Calculated properties

an extra Ni atom in amorphous InGaZnO4, charge +2, Fermi level at mid-gap, mean over cells' lowest sites by HSE06 on r2SCAN geometries (remark: not checked against measurements; a learned potential made the glass) -> solution energy relative to a free Ni atom -6.20 eV
Si at the coincidence interface between Mo(110) and bilayer graphene, one solute atom per 1.12 nm², matched at 16:22 surface cells, rotated by 6.2°, graphene strained by -0.1% and -2.6% by r2SCAN+rVV10 (remark: the same calculation in r2SCAN missed its lab check; an idealized interface, with no sites tried inside the graphene) -> Rice-Wang strengthening potency per solute atom for solute remaining on graphene after fracture (negative for an embrittler) 5.75 eV, change in the work of separation per unit interface area, solute segregated to the graphene fracture surface 0.82 J/m^2
Al_Zr near the a-ZrO<sub>2</sub>/a-Al<sub>2</sub>O<sub>3</sub> interface, 0.7 Å into the amorphous ZrO2 from interface 1, at a site bonded to 7 O by HSE (remark: one site in one model; shallow levels aren't counted; includes a wider rearrangement of the stack) -> thermodynamically stable charge state with E<sub>F</sub> at the valence band maximum of amorphous ZrO<sub>2</sub> 1 e, thermodynamically stable charge state for E<sub>F</sub> at the a-ZrO<sub>2</sub> CBM -1 e
In-Ga-O in the amorphous phase (In:Ga at. ratio 1:5), O atom (bonded to 1 In and 2 Ga; 2.79 Å from the defect) at an O vacancy holding one H (charge +1; as H on metal; the missing O was bonded to 1 In and 2 Ga; nearest metals Ga at 1.6 Å, Ga at 2.0 Å, In at 2.5 Å, Ga at 3.3 Å and Ga at 3.6 Å) by r²SCAN (remark: such values missed their lab check; a learned potential made the glass) -> C_Q (e²qQ/h) of ¹⁷O 4.22 MHz, electric field gradient asymmetry parameter 0.57
reaction of HF with Si(OH)<sub>3</sub>–OSi(OH)<sub>3</sub> (model compound for SiO<sub>2</sub>) that cleaves the Si–O linkage in aqueous solution, 2 further explicit waters, etchant at 1 mol/L, associative path by DLPNO-CCSD(T)/CBS//B3LYP-D4 plus ωB97M-V/SMD solvation (remark: this method missed its lab check; the change with temperature is unreliable) -> common logarithm of the transition-state theory (TST) rate per bond per second in 1 molar etchant at 80 °C 0.9
otherwise H-passivated C(111) diamond surface, reaction NH3(g) → NH2* + H* (dissociative adsorption) at two neighbouring top atoms (bare C and bare C), 0.88 nm² cell by transition-state theory on ωB97M-V//r2SCAN+rVV10 (remark: r2SCAN+rVV10 missed its lab check on barriers; a spin crossing wasn't calculated; a structure isn't fully relaxed; its electronic state is in doubt) -> log10 of the number of barrier crossings per second per free site from the gas at 1 Torr, 700 °C 1.4, log10 of the number of barrier crossings per second per free site from the gas at 1 Torr, 900 °C 1.9, log10 of the number of barrier crossings per second per free site from the gas at 1 Torr, 1100 °C 2.2
Pt_n (n = 6) on O-precovered W(110) (½ ML O in threefold hollows, 2×1 periodicity), unreacted with the surface by RPBE (remark: the same calculation in r2SCAN+rVV10 missed its lab check; a larger cell may hold a lower, longer shape; rests on an intact structure that is metastable against reacting with the surface; the flat form isn't level) -> energy change on going from the flat-lying to the heaped or upright form -0.15 eV
Ga-Zn-O in the amorphous phase (Ga:Zn at. ratio 1:1), Zn atom (bonded to 4 O at 1.92 to 1.99 Å), defect-free, quenched sample 5 by HSE06 on r2SCAN geometries (remark: such values missed their lab check; a learned potential made the glass) -> ⁶⁷Zn NQCC (C_Q) 20.5 MHz
baddeleyite-type hafnium oxide, interstitial Fe atom (Fe<sub>i</sub>), net spin 4 μB at charge +2 and 3 μB at charge +1 by r²SCAN (remark: the spin is unsure; a lower electronic state was found; from an extrapolated curve; such barriers missed their lab check, and real ones can be far lower) -> electron capture barrier E<sub>b</sub> (classical, CCD, initial charge state q = +2) 0.46 eV
gaseous BMe2(dmp), name: (3-dimethylaminopropyl)dimethylborane by G0W0@ωB97X-D3(BJ)//ωB97X-D3(BJ) -> negative of the energy of occupied level 7 relative to vacuum, counted from the highest, degenerate levels grouped 12.7 eV, negative of the energy of occupied level 8 relative to vacuum, counted from the highest, degenerate levels grouped 12.8 eV, negative of the energy of occupied level 9 relative to vacuum, counted from the highest, degenerate levels grouped 13.2 eV, negative of the energy of occupied level 10 relative to vacuum, counted from the highest, degenerate levels grouped 13.5 eV, negative of the energy of occupied level 11 relative to vacuum, counted from the highest, degenerate levels grouped 14.0 eV, negative of the energy of occupied level 12 relative to vacuum, counted from the highest, degenerate levels grouped 14.5 eV
4H-silicon carbide, Nb substitutional on Si (Nb<sub>Si</sub>), 4H polytype, charge 0, spin 1/2, on the quasi-cubic site of Si, about C1 symmetry, nucleus: Si with 4 C at 1.85 to 1.89 Å, 3.11 Å from the atom with the most spin by HSE (remark: not fully relaxed; the isotropic part lacks core polarization) -> smallest-magnitude principal value of the ²⁹Si hyperfine tensor -42.8 MHz, ²⁹Si A-tensor principal component of second-largest magnitude -43.2 MHz, silicon-29 hyperfine interaction along the principal axis of strongest coupling -49.1 MHz
the reaction CHOH* → CH* + OH* on Al/Ru-terminated RuAl(110) by harmonic transition-state theory on rev-vdW-DF2 (remark: this method missed its lab check on barriers) -> log10(k<sub>f</sub>/s⁻¹) at 200 °C 12.9, log10(k<sub>f</sub>/s⁻¹) at 300 °C 12.9, log10(k<sub>f</sub>/s⁻¹) at 400 °C 13.0, log10(k<sub>rev</sub>/s⁻¹) at 300 °C, per site at unit coverages 1.9